hydroxylated wz-ZnO(0001) (5.6 μ-OH nm⁻²), surface Zn atom (bonded to 4 O; 1.3 Å below the adsorbate-free surface's top heavy atom; one of 2 alike) beside the adsorbed product of the step O-H* + ZnMe2 → O-ZnMe* + CH4, at a coverage of 0.92/nm² by HSE06 ΔSCF on r2SCAN+rVV10 geometries (remark: its lab check passed, but had no case like this; the slab has an unscreened polarization field; the slab's own field lowers the top's lines by roughly 0.2 eV against the substrate's; its calibration, in a metal, may not carry over; the product may have lower forms) → Zn 2p3/2 BE (vs. E_vac of the adsorbate-free surface, one-point calibration to experiment) 1024.51 eV
Ru(0001)-p(2×2)-O (θ = 1/4, hcp sites), Zn atom (bonded to 2 C, and to Ru of the surface) of intact adsorbed ZnEt2, at a coverage of 0.57/nm² by r2SCAN ΔSCF on r2SCAN+rVV10 geometries (remark: its lab check passed, but had no case like this; its calibration, in a metal, may not carry over; at best metastable, as a reacted form is lower) → Zn 2p3/2 binding energy (referenced to the Fermi level, calibrated to one measured line) 1021.33 eV
uncovered (111) face of copper, Zn atom (bonded to 3 Cu of the surface) of the adsorbed product of the step ZnEt* → Zn* + Et* (earlier: ZnEt2 dissociates at its bond to Et), at a coverage of 1.14/nm² by PBEsol ΔSCF on r2SCAN+rVV10 geometries (remark: its lab check passed, but had no case like this; its calibration, in a metal, may not carry over; the product may have lower forms) → Zn 2p3/2 binding energy (referenced to the Fermi level, calibrated to one measured line) 1021.49 eV
bare Cu2O(111), Zn atom (in C2H5Zn; bonded to C, and to 2 O and Cu of the surface) of reacted ZnEt2 (split into C2H5Zn (on Cu and O) and C2H5O (with O from the slab, with no bond to the surface)), coverage 0.81 per nm² by HSE06 ΔSCF on r2SCAN+rVV10 geometries (remark: its lab check passed, but had no case like this; another termination may be more stable; the surface is metastable, as it has a lower form; includes a rearrangement of the slab; its calibration, in a metal, may not carry over; other products may be lower) → Zn 2p3/2 BE (vs. E_vac of the adsorbate-free surface, one-point calibration to experiment) 1027.14 eV